Calculated properties

Task: estimate the RPBE//rev-vdW-DF2 result for the bond-breaking step CH3OH* → CH2OH* + H* on fluorine-precovered ruthenium (0001), 11.8 F nm⁻² (1.02 nm² cell) (remark: the barrier may be too high, as the path starts above the reactants' lowest state; any barrier to entering the layer is left out).
Answer: ETS − E(gas-phase reactant) 1.14 eV

Q: What does rev-vdW-DF2 give for (CH3)2NNH2(ads) → CH3N(CH2)NH2(ads) + H(ads) on Rh(111) at a CO precoverage of 9.9 nm⁻² (1.01 nm² cell) (remark: this method missed its lab check on clean surfaces' barriers; the layer rearranges into a higher form than its reference, and a lower one may exist; any barrier to entering the layer is left out)?
A: The ETS − E(gas-phase reactant) is -1.01 eV.

Task: estimate the rev-vdW-DF2 result for the elementary step WOCl4* → WOCl3* + Cl* on the Si termination of tetragonal WSi2(112) at 18.5 nm⁻² W precoverage (1.24 nm² cell) (remark: this method missed its lab check on clean surfaces' barriers; the layer is metastable; further bonds break past the saddle).
Answer: ETS − E(gas-phase reactant) -7.20 eV

Task: estimate the RPBE//rev-vdW-DF2 result for the reaction MoCp(CO)2(NO)* → MoCp(CO)2* + NO* on Mo(321) precovered with 10.8 H per nm² (1.67 nm² cell) (remark: a lower path, on which other bonds change too, may exist).
Answer: ETS − E(gas-phase reactant) -0.55 eV

Q: What does rev-vdW-DF2 give for the reaction AlH3(N(CH3)3)* → AlH2(N(CH3)3)* + H* on Ir(111) precovered with 3.1 acac per nm² (1.61 nm² cell, acac: acetylacetonate) (remark: this method missed its lab check on clean surfaces' barriers; the layer has a lower arrangement that the search missed; the layer rearranges into a higher form than its reference, and a lower one may exist; the search may have missed a lower arrangement of the layer; any barrier to entering the layer is left out)?
A: The ETS − E(gas-phase reactant) is -3.25 eV.

Q: What does r2SCAN+rVV10//rev-vdW-DF2 give for the reaction NiCp(NO)* → Ni(Cp)* + NO* on Ni-terminated δ-Ni2Si(100) (axes b < a < c) precovered with 3.8 Cl per nm² (1.05 nm² cell) (remark: the same calculation in rev-vdW-DF2 missed its lab check on clean surfaces' barriers; the layer rearranges into a higher form than its reference, and a lower one may exist)?
A: The ETS − E(gas-phase reactant) is -2.37 eV and the transition-state destabilisation relative to the clean surface, both energies referenced to the gas (positive = less stable) is 0.23 eV.

Q: What does RPBE//rev-vdW-DF2 give for the reaction SiCl4* → SiCl3* + Cl* on Ru/Si-terminated CsCl-type RuSi(110) precovered with 12.3 O per nm² (0.97 nm² cell) (remark: the layer has a lower arrangement that the search missed; the surface itself rearranges; counts from the reactant's rearranged layer; the search may have missed a lower arrangement of the layer; may include a further rebuilding of the surface; only an estimate, as no saddle converged; DFT didn't follow the whole path)?
A: The ETS − E(gas-phase reactant) is 2.66 eV.

Task: estimate the rev-vdW-DF2 result for the reaction SiH3N(CH3)2* → N(CH3)2* + SiH3* on Si-terminated TaSi2(10-12) precovered with 3.9 N(CH3)2 per nm² (1.53 nm² cell) (remark: this method missed its lab check on clean surfaces' barriers; the barrier may be far too high, as the path may not begin at the reactant's lowest pose; the layer rearranges into a higher form than its reference, and a lower one may exist; a lower path, on which other bonds change too, may exist).
Answer: ETS − E(gas-phase reactant) 0.77 eV

Task: estimate the RPBE//rev-vdW-DF2 result for the reaction Co(acac)3* → Co(acac)2* + acac* on Co/Si-terminated CoSi2(110) (acac: acetylacetonate) (remark: DFT didn't follow the whole path).
Answer: ETS − E(gas-phase reactant) 2.00 eV

Task: estimate the optB88-vdW//rev-vdW-DF2 result for the reaction Cu(P(CH3)3)(acac)* → Cu(P(CH3)3)* + acac* on Al-terminated θ-CuAl2(001) precovered with 21.9 Cu per nm² (1.83 nm² cell, acac: acetylacetonate) (remark: the same calculation in rev-vdW-DF2 missed its lab check on clean surfaces' barriers; the saddle has no imaginary mode on a rigid slab; the surface itself rearranges; counts from the reactant's rearranged layer; the layer is metastable).
Answer: ETS − E(gas-phase reactant) -2.55 eV

Task: estimate the RPBE//rev-vdW-DF2 result for SiH3N(CH3)2* → N(CH3)2* + SiH3* on the (111) face of NiSi, Ni/Si-terminated, with 1.9 Cp nm⁻² preadsorbed (1.54 nm² cell) (remark: a lower path, on which other bonds change too, may exist; any barrier to entering the layer is left out).
Answer: ETS − E(gas-phase reactant) 1.04 eV

Task: estimate the RPBE//rev-vdW-DF2 result for the step AlI* → Al* + I* on the Al/Rh-terminated RhAl(110) surface with a P precoverage of 7.9 nm⁻² (1.01 nm² cell) (remark: the layer has a lower arrangement that the search missed; the surface itself rearranges; counts from the reactant's rearranged layer; the search may have missed a lower arrangement of the layer).
Answer: ETS − E(gas-phase reactant) -0.17 eV and transition-state destabilisation relative to the clean surface, both energies referenced to the gas (positive = less stable) 1.82 eV

Task: estimate the RPBE//rev-vdW-DF2 result for the SiHCl3* → SiCl3* + H* step on IrSi(011) with Si termination, axes b < a < c, and 5.1 F per nm² preadsorbed (1.57 nm² cell) (remark: any barrier to entering the layer is left out).
Answer: ETS − E(gas-phase reactant) 1.00 eV

Q: What does optB88-vdW//rev-vdW-DF2 give for the reaction Sc(N(CH3)2)3* → Sc(N(CH3)2)2* + N(CH3)2* on Al/Sc-terminated Al3Sc(111) precovered with 15.3 Al per nm² (2.03 nm² cell) (remark: the same calculation in rev-vdW-DF2 missed its lab check on clean surfaces' barriers; the surface itself rearranges; only an estimate, as no saddle converged)?
A: The ETS − E(gas-phase reactant) is -3.94 eV and the transition-state destabilisation relative to the clean surface, both energies referenced to the gas (positive = less stable) is -1.83 eV.

Q: What does optB88-vdW//rev-vdW-DF2 give for the reaction SiHCl3* → SiHCl2* + Cl* on Si-terminated NbSi2(10-12) precovered with 16.3 F per nm² (1.53 nm² cell) (remark: the same calculation in rev-vdW-DF2 missed its lab check on clean surfaces' barriers; the layer has a lower arrangement that the search missed; the barrier may be too high, as the path starts above the reactants' lowest state; the surface itself rearranges; the layer rearranges into a higher form than its reference, and a lower one may exist; may include a further rebuilding of the surface)?
A: The ETS − E(gas-phase reactant) is 3.94 eV.

Q: What does rev-vdW-DF2 give for Si3H8* → SiH3SiH2SiH2* + H* on Si-terminated RhSi(011) (MnP type, b < a < c) with 10.1 F nm⁻² preadsorbed (1.58 nm² cell) (remark: this method missed its lab check on clean surfaces' barriers; the layer has a lower arrangement that the search missed; the surface itself rearranges; counts from the reactant's rearranged layer; may include a further rebuilding of the surface; a lower path, on which other bonds change too, may exist; the barrier may be too low, as DFT didn't follow the whole path; any barrier to entering the layer is left out; DFT didn't follow the whole path)?
A: The ETS − E(gas-phase reactant) is -0.80 eV.